Computed values

- monoclinic Ba₂Ni₂Sb₂N [C2/m, no. 12]: r²SCAN electrons per atom (filled shells, Ba 5p) 6.0, band centre from the Fermi level (filled shells, Ba 5p) -13.67 eV, electrons per atom (filled shells, Ni 3d) 8.7, band centre from the Fermi level (filled shells, Ni 3d) -2.32 eV, electrons per atom (filled shells, Sb 5s) 1.8, band centre from the Fermi level (filled shells, Sb 5s) -9.60 eV
- tetragonal MnCoGa₂ [P4/mmm, no. 123]: r²SCAN colour CIELAB (L*) 78, colour CIELAB (a*) -2, colour CIELAB (b*) 4, colour CIELAB (C*) 5
- tetragonal Mg₅Pd₄Ag [P4/mmm, no. 123]: r²SCAN absorption of a small sphere in water (400 to 700 nm) 31 μm²/μm³, absorption of a small sphere in water (700 to 1350 nm) 1.8 μm²/μm³
- Ca2Au3Ga [Fmmm]: r²SCAN nearest neighbours (Au–Ga) 2.54 Å, nearest neighbours (Ca–Au) 3.16 Å
- monoclinic CoSnF₄ [C2, no. 5]: r2SCAN+U mean Bader basin volume (Co) 9.4 Å³, mean Bader basin volume (Sn) 22.2 Å³, mean Bader basin volume (F) 14.0 Å³
- cubic NiCr₂Te₄ [Fd-3m, no. 227]: r²SCAN nearest neighbours (Ni–Te) 2.47 Å, nearest neighbours (Cr–Te) 2.73 Å
- monoclinic Ba₃O₂(PO₄) [Cm, no. 8]: r²SCAN nearest neighbours (P–O) 1.54 Å, nearest neighbours (Ba–O) 2.50 Å
- Cu2AgSn [Fm-3m]: r²SCAN colour CIELAB (L*) 82, colour CIELAB (a*) -4, colour CIELAB (b*) -2, colour CIELAB (C*) 4
- monoclinic Ag₃Au₆In [P2₁/m, no. 11]: r²SCAN resistivity times mean free path along worst axis 13.3 ×10⁻¹⁶ Ω m²
- SrPdIn [C2/m]: r²SCAN states at the Fermi level per eV per atom of its element (Sr 4d) 0.35, states at the Fermi level per eV per atom of its element (Pd 4d) 0.21, states at the Fermi level per eV per atom of its element (In 5s) 0.064, states at the Fermi level per eV per atom of its element (In 5p) 0.64
- tetragonal NbPd₂Cu [I4/mmm, no. 139]: r²SCAN bulk modulus 204 GPa
- tetragonal Ba₂Cu₃AmO₆ [P4/mmm, no. 123]: r2SCAN+U nearest neighbours (Cu–O) 1.81 Å, nearest neighbours (Am–O) 2.45 Å, nearest neighbours (Ba–O) 2.79 Å